According to DFT (PBEsol), a He$_{\mathrm{i}}^{0}$ center in Ti$_{3}$NbPt$_{12}$ [P4/mmm, tetragonal] (32-atom supercell, elemental reference states) has a defect formation energy of 4.1 eV.
According to r2SCAN meta-GGA, ordered Sc$_{0.75}$Ga$_{0.25}$N [P-43m, cubic] has a median energy of the optical transitions of 6.143 eV and an energy of mixing from ScN and GaN in the F-43m structure of 67.29 meV/atom.
According to r2SCAN meta-GGA, the (0 0 1) LaCuO$_{3}$ surface [P2$_{1}$/c, monoclinic] (12.5-Å-thick slab) has a surface energy of 0.9 J/m2.
At the r2SCAN meta-GGA level, Hf$_{3}$RhCo$_{2}$Al$_{3}$ [P-62m, hexagonal] shows a lattice constant a of 6.965 Å, a lattice constant c of 3.374 Å, a density of 9.807 g/cm³, a mean distance to the nearest neighbour of 2.584 Å and a shortest distance between two atoms of 2.493 Å.
According to N12, a V$_{\mathrm{Al}}^{0}$ center in CrAlF$_{6}$ [R-3, rhombohedral] (periodic cell with 32 atoms) has a net spin moment of the cell of 9 μB and a largest spin moment on one atom of 2.752 μB.
At the DFT-LDA level, a Se$_{\mathrm{Sb}}$ center (site 6 of 8) in ordered In$_{0.75}$Ga$_{0.25}$Sb [Cm, monoclinic] (1-in-24 replacement) (remark: doubtful: it includes the strain energy of another functional's geometry) shows a substitution energy of -0.5 eV.
At the DFT (PBEsol) level, the (10-10) ZrPtSi surface [P6$_{3}$mc, hexagonal] (14.6-Å-thick slab) shows a density of states within about 0.2 eV of the Fermi level of 0.604 states/eV per atom.
According to r2SCAN meta-GGA, a V$_{\mathrm{As}}^{0}$ center in a sheet of AsSe$_{2}$ (periodic cell with 30 atoms) has a work function of 5.4 eV.
According to r²SCAN+rVV10, a neutral Ca vacancy (4-fold site) in Sr2Ca3Zn2 [P-1] (35-atom cell, from the pure elements) (remark: doubtful: it includes the strain energy of another functional's geometry) has a defect formation energy of 1.3 eV.
At the mBJ level, BaSrGeAs2 [P21] shows a mean electron mass of 0.58 m_e.
According to MS0, the (0 0 1) Sc$_{4}$CSn$_{2}$ surface [I4/mmm, tetragonal] (14.8-Å-thick slab) has an ionization energy of 3.7 eV.
At the DFT (PBEsol) level, the (11-20) PtPdAgB surface [R3m, rhombohedral] (7.7-Å-thick slab) shows a work function of 5.0 eV.
At the rev-vdW-DF2 level, a V$_{\mathrm{Ag}}^{0}$ center in AgAuS$_{2}$ [P2$_{1}$/c, monoclinic] (32-atom supercell, elemental reference states) (remark: doubtful: it includes the strain energy of another functional's geometry) shows a defect formation energy of 1.0 eV.
At the HSE06 hybrid DFT level, MgAlInTe$_{4}$ [Ama2, orthorhombic] shows a calculated band gap of 1.7 eV.
At the DFT (PBEsol) level, the (1 1 0) FePdAl$_{2}$ surface [P4/mmm, tetragonal] (6.2-Å-thick slab) shows a density of states within about 0.2 eV of the Fermi level of 0.952 states/eV per atom, a spin polarisation near the Fermi level of -50.52 % and a largest spin moment on one atom of 1.652 μB.
According to r2SCAN meta-GGA, a neutral As vacancy (site 4 of 5) in In5Al3P3As5 [Pm] (32-atom cell, from the pure elements) has a defect formation energy of 3.8 eV.
According to HSE06 hybrid DFT, the (0 1 0) Ca$_{2}$AgGaN surface [P2$_{1}$/m, monoclinic] (7.2-Å-thick slab) has a work function of 2.7 eV.
According to r²SCAN+SOC, Zr$_{4}$GaSi [I422, tetragonal] has a volume of 20 Å³/atom.
At the HSE06 hybrid DFT level, PbO$_{2}$ [Pnma, orthorhombic] shows a density of states within about 0.4 eV of the Fermi level of 0.104 states/eV per atom.
At the DFT (PBEsol) level, Mg3Ir2CuIn3 [P-62m] shows a lowest optical phonon at the zone centre (negative if imaginary) of 77.05 cm⁻¹.
At the r2SCAN meta-GGA level, the (101) surface of Ta5Nb2 [I4/mmm] (9.7 Å film) shows a surface energy of 2.7 J/m2.
At the HSE06 hybrid DFT level, Sc3Si5 [P31m] shows a density of states within about 0.4 eV of the Fermi level of 0.307 states/eV per atom.
At the optB86b-vdW level, the (1 1 0) NbNiSn surface [F-43m, cubic] (6.3-Å-thick slab) (remark: doubtful: it includes the strain energy of another functional's geometry) shows a surface energy of 1.7 J/m2.
At the rVV10 level, Hf$_{2}$TiSe$_{2}$Te$_{4}$ [C2/m, monoclinic] shows a density of states within about 0.2 eV of the Fermi level of 0.305 states/eV per atom.
At the DFT (PBEsol) level, the (1 0 0) CoNiSi$_{2}$ surface [P2$_{1}$, monoclinic] (4.4-Å-thick slab) shows a density of states within about 0.2 eV of the Fermi level of 0.538 states/eV per atom.
At the HSE06 hybrid DFT level, the (10-10) surface of BaIrO3 [P63mc] (4.9 Å film) (remark: doubtful: it includes the strain energy of another functional's geometry) shows a surface energy of 0.5 J/m2.
At the HSE06 hybrid DFT level, a V$_{\mathrm{Ba}}^{0}$ center in cubic double perovskite Ba$_{2}$LuBiO$_{6}$ (periodic cell with 30 atoms) (remark: doubtful: the run may have ended in a false, metastable or unconverged electronic or spin state) shows a calculated widest gap near the Fermi level of 2.498 eV, a calculated gap between filled and empty levels of 0.000 eV and a largest spin moment on one atom of 0.219 μB.
According to HSE06 hybrid DFT, an Al$_{\mathrm{Cu}}^{0}$ center in V$_{2}$CuAl [P4/mmm, tetragonal] (32-atom supercell, elemental reference states) (remark: doubtful: it includes the strain energy of another functional's geometry) has a defect formation energy of -0.9 eV.
According to r2SCAN meta-GGA, the (100) surface of Hf2PdGe2 [P4/mbm] (6.5 Å film) has a density of states within about 0.2 eV of the Fermi level of 0.386 states/eV per atom.
According to BEEF-vdW, the (11-20) Ba$_{2}$AuP surface [R3m, rhombohedral] (6.8-Å-thick slab) has a calculated smallest direct gap of 0.684 eV.
According to MACE-MPA-0 (machine-learned potential), SrZn$_{4}$O$_{5}$ [C2/m, monoclinic] has a volume of 12 Å³/atom.
At the r2SCAN meta-GGA level, Si substituting for C in Ti3TaC [C2/m] (1 in 6) shows a density of states within about 0.4 eV of the Fermi level of 0.943 states/eV per atom.